Simulation summary

When a (0001) slab of rhombohedral CuCo2Sc4 (space group R-3m) (14.1 Å film) is calculated with r2SCAN+rVV10, the workfunction is 2.9 eV.
We ran HSE on a (100) slab of orthorhombic Ni5Ta (space group Cmmm) (5.4 Å film) and found that its workfunction is 4.6 eV.
When the (010) surface of La2NiRuO6 (space group P21/c) (8.5 Å film) is calculated with GGA-PBEsol (remark: doubtful), the workfunction is 4.4 eV.
We ran HISS+SOC on a (100) slab of tetragonal Ir2LaGeP (space group P4/nmm) (4.1 Å film) and found that its workfunction is 4.0 eV.
We ran r2SCAN+D3(BJ) on the (11-20) surface of Sc2InS (space group R-3m) (5.3 Å film) and found that its workfunction is 3.3 eV.
When a (010) slab of orthorhombic Zr3N2 (space group Immm) (9.0 Å film) is calculated with HISS, the workfunction is 3.1 eV.
We ran r²SCAN on a (11-20) slab of hexagonal InCa3O (space group P63/mmc) (6.8 Å film) and found that its workfunction is 3.3 eV.
We ran HSE on a (10-10) slab of hexagonal Sn2Ga3PtCa3 (space group P-62m) (6.2 Å film) and found that its workfunction is 3.6 eV.
When a slab model of the (100) surface of GaY2Si2 (about 8 Å thick (on the ordered crystal's own axes), with La for the outermost Y) is calculated with GGA-PBEsol, the workfunction is 3.0 eV.
When a slab model of the (001) surface of Nb3Ti3Zr (about 15 Å thick (on the ordered crystal's own axes), with Ta for the outermost Zr) is calculated with r²SCAN, the workfunction is 3.7 eV.
When the (110) surface of Ca5Au4Ge (space group P4/mmm) (10.0 Å film) is calculated with r²SCAN, the workfunction is 2.9 eV.
When a (111) slab of cubic Al3Zr (9.4 Å film) is calculated with LDA, the workfunction is 4.6 eV. In the lab, Al3Zr (phase not stated) shows a work function of 3.31 eV (1400 K, approximate).
When a (100) slab of orthorhombic NiLa5Te2 (space group Pbam) (8.1 Å film) is calculated with HISS, the workfunction is 2.8 eV.
When the (110) surface of NbPd2 (space group I4/mmm) (4.7 Å film) is calculated with GGA-PBEsol, the workfunction is 4.7 eV.
When a (101) film of Nb2Cu (about 8 Å thick, with Ni for the outermost Cu) is calculated with GGA-PBEsol, the workfunction is 4.3 eV.
We ran HSEsol on a slab model of the (10-10) surface of Zr8NO2 (about 12 Å thick (on the ordered crystal's own axes), with C for the outermost O) and found that its workfunction is 3.6 eV.
When a (110) slab of tetragonal Ru5TaSi4 (space group P4/mmm) (6.2 Å film) is calculated with r2SCAN+D3(BJ)-ATM+SOC, the workfunction is 4.8 eV.
When a (010) slab of orthorhombic MoWGe2Si2 (space group Amm2) (9.2 Å film) is calculated with r²SCAN, the workfunction is 4.3 eV.
We ran r²SCAN on a (101) slab of tetragonal Hf3Si2 (space group P4/mbm) (9.6 Å film) and found that its workfunction is 3.7 eV.
When a (110) slab of B2 AlOs (8.5 Å film) is calculated with GGA-PBEsol, the workfunction is 5.0 eV.
When a (110) slab of cubic CoMoTiHf (space group F-43m) (6.6 Å film) is calculated with HSEsol, the workfunction is 4.5 eV.
When the (110) surface of FeRhCoGa (space group F-43m) (8.2 Å film) is calculated with LDA, the workfunction is 4.9 eV.
We ran HSE on a (11-20) slab of rhombohedral Ti2GeN (space group R-3m) (9.0 Å film) and found that its workfunction is 3.3 eV.
When a (100) slab of orthorhombic CrW3B4 (space group Imm2) (7.7 Å film) is calculated with HSE, the workfunction is 4.6 eV.
We ran GGA-PBEsol on a (11-20) slab of hexagonal MoWZn2N4 (space group P-6m2) (4.3 Å film) and found that its workfunction is 4.2 eV.
When the (11-20) surface of RuCo5Ni (space group R3m) (6.3 Å film) is calculated with r²SCAN, the workfunction is 4.5 eV.
We ran GGA-PBEsol on a (0001) slab of rhombohedral IrCaO3 (space group R-3) (14.5 Å film) and found that its workfunction is 4.7 eV.
We ran HISS on a (100) slab of tetragonal CuAgSr (space group I-4m2) (4.3 Å film) and found that its workfunction is 3.3 eV.
We ran r2SCAN+rVV10 on a (100) slab of tetragonal SnSc3O (space group P4/mbm) (6.2 Å film) and found that its workfunction is 2.7 eV.
When a (110) slab of tetragonal MoTi4 (space group I4/m) (10.1 Å film) is calculated with GGA-PBEsol, the workfunction is 3.6 eV.
When a free-standing 2D crystal of triclinic In2Sb2Se3Te3 (space group P1) (1 layer) is calculated with r2SCAN+D3(BJ) (remark: doubtful), the workfunction is 5.4 eV.
When a (100) slab of tetragonal Zn2Mg2Sr (space group I4/mmm) (8.8 Å film) is calculated with optB88-vdW, the workfunction is 3.4 eV.